Calculated properties

Crystal	Symmetry	Case	expt.	Method	Remark	Result
Nb$_{3}$Se$_{10}$V	Pm, No. 6	(001) plane strained biaxially by -1%	-	BEEF-vdW	-	DOS within ~0.4 eV of E$_{F}$ 0.224 states/eV per atom; E$_{strained}$ − E$_{unstrained}$ 1.441 meV atom⁻¹; mean in-plane stress σ$_{∥}$ (positive = tensile) -0.776 GPa
BiGaO$_{2}$	C2/m, No. 12	-	-	BEEF-vdW	-	DOS within ~0.4 eV of E$_{F}$ 0.121 states/eV per atom
Co$_{2}$Fe$_{5}$Ni$_{5}$	C2/m, No. 12	-	-	optPBE-vdW	-	DOS within ~0.4 eV of E$_{F}$ 1.001 states/eV per atom; spin polarization P close to the Fermi level -43.99 %; maximum local spin moment 2.601 μB
In$_{2}$MgSn$_{2}$Zn	Ibam, No. 72	-	-	r²SCAN+D3(BJ)	-	DOS within ~0.4 eV of E$_{F}$ 0.345 states/eV per atom
Co6NiTa2V2	P3m1	-4.5% biaxial strain in the (0001) plane	-	HSEsol	-	DOS within ~0.4 eV of E$_{F}$ 0.377 states/eV per atom
WTiO4	I41md	-	-	r²SCAN+rVV10	doubtful: the average over energy may be far from the value at the Fermi level itself, and can even change the other way	DOS within ~0.4 eV of E$_{F}$ 0.516 states/eV per atom
Pb$_{2}$S$_{5}$Se$_{3}$W$_{2}$	P3m1, No. 156	under 2 GPa	-	rev-vdW-DF2	doubtful: this method may have relaxed the cell to another structure than the given one	DOS within ~0.4 eV of E$_{F}$ 0.536 states/eV per atom
Pt3O8	R-3	+2% biaxial strain in the (0001) plane	-	DFT-LDA	-	DOS within ~0.4 eV of E$_{F}$ 0.640 states/eV per atom; E$_{strained}$ − E$_{unstrained}$ 8.240 meV atom⁻¹; mean in-plane stress σ$_{∥}$ (positive = tensile) 5.658 GPa
Co$_{6}$Ge$_{3}$Pd$_{2}$Si	P3m1, No. 156	in the Co$_{6}$Ni$_{2}$SiGe$_{3}$ lattice	-	DFT (PBEsol)	-	DOS within ~0.4 eV of E$_{F}$ 0.867 states/eV per atom
Mn$_{3}$Pt	P$\bar{4}$m2, No. 115	-	Mn3Pt (phase not stated): ordered moment 3 μB (for Mn, triangular structure, neutron diffraction)	BEEF-vdW	-	DOS within ~0.4 eV of E$_{F}$ 1.037 states/eV per atom; maximum local spin moment 2.777 μB
Al$_{3}$Ga$_{3}$N$_{4}$P$_{2}$	P3m1, No. 156	-	-	r2SCAN meta-GGA	-	DOS within ~0.4 eV of E$_{F}$ 0.040 states/eV per atom
CaO$_{12}$Zn$_{7}$	Im$\bar{3}$, No. 204	-	-	DFT (PBEsol)	-	DOS within ~0.4 eV of E$_{F}$ 0.839 states/eV per atom
RuRh2In3	I4/mmm	+0.75% biaxial strain in the (001) plane	-	r2SCAN meta-GGA	-	DOS within ~0.4 eV of E$_{F}$ 0.309 states/eV per atom; E$_{strained}$ − E$_{unstrained}$ 1.362 meV atom⁻¹; mean in-plane stress σ$_{∥}$ (positive = tensile) 1.895 GPa
Al$_{6}$NbTi	Cmmm, No. 65	-	-	DFT (PBEsol)	-	DOS within ~0.4 eV of E$_{F}$ 0.325 states/eV per atom; polycrystalline shear modulus in the Voigt-Reuss-Hill approximation 102.1 GPa; Young's modulus (Voigt–Reuss–Hill average) 239.7 GPa; Poisson's ratio (Voigt–Reuss–Hill average) 0.174; longitudinal wave velocity of the polycrystalline aggregate 8.019 km s⁻¹; transverse acoustic velocity v$_{T}$ in polycrystalline form 5.038 km s⁻¹
Nb$_{3}$Ta$_{10}$	P$\bar{1}$, No. 2	under 12 GPa	-	BEEF-vdW	-	DOS within ~0.4 eV of E$_{F}$ 1.276 states/eV per atom
GePtSi	P4/nmm, No. 129	-	-	DFT-LDA	-	DOS within ~0.4 eV of E$_{F}$ 0.345 states/eV per atom
C$_{4}$Pb$_{7}$Si	P3m1, No. 156	under 2 GPa	-	rVV10	-	DOS within ~0.4 eV of E$_{F}$ 0.351 states/eV per atom
AuInNi$_{8}$Sn$_{2}$	P3m1, No. 156	under 4 GPa	-	vdW-DF2	-	DOS within ~0.4 eV of E$_{F}$ 1.018 states/eV per atom
Al$_{6}$Co$_{4}$NiRh	Imm2, No. 44	ε_[001] = +0.5%, uniaxial	-	DFT (PBEsol)	-	DOS within ~0.4 eV of E$_{F}$ 0.515 states/eV per atom; spin polarization P close to the Fermi level 5.95 %; maximum local spin moment 0.188 μB; E$_{strained}$ − E$_{unstrained}$ 0.232 meV atom⁻¹; uniaxial normal stress (compression negative) 1.221 GPa
NbAg4	C2/m	on the lattice of VAg4	-	DFT (PBEsol)	-	DOS within ~0.4 eV of E$_{F}$ 0.831 states/eV per atom
Co$_{5}$Nb$_{2}$Ni$_{4}$W	Pmm2, No. 25	-	-	r2SCAN meta-GGA	-	DOS within ~0.4 eV of E$_{F}$ 0.512 states/eV per atom; spin polarization P close to the Fermi level -16.23 %
VTe	Cmcm	on the lattice of VSe	-	DFT (PBEsol)	-	DOS within ~0.4 eV of E$_{F}$ 0.876 states/eV per atom; maximum local spin moment 1.403 μB
P13C2	R-3m	-	-	DFT (PBEsol)	-	DOS within ~0.4 eV of E$_{F}$ 0.391 states/eV per atom
AgB$_{2}$F$_{8}$Ni	P$\bar{3}$m1, No. 164	in the PdAgB$_{2}$F$_{8}$ lattice	-	r2SCAN meta-GGA	-	DOS within ~0.4 eV of E$_{F}$ 0.324 states/eV per atom; spin polarization P close to the Fermi level -71.67 %; maximum local spin moment 1.333 μB